First-principles data

Within LDA, CuSbP2S6 monolayer, CuInP2S6 structure type (row-wise antipolar order (alternate rows of unit cells flipped), polar-phase lattice constants) (remark: not checked against measurements) is found to have an energy relative to the polar form of -70.6 meV per 10-atom cell.